Calculated properties

the study of a defect (r²SCAN+rVV10, along one configuration coordinate) gives a substitutional copper impurity at the magnesium site in ordered MgSe<sub>0.75</sub>S<sub>0.25</sub> (space group R3m) a defect luminescence FWHM at 300 K of 0.33 eV and a Huang–Rhys parameter S of the defect center of 9.3.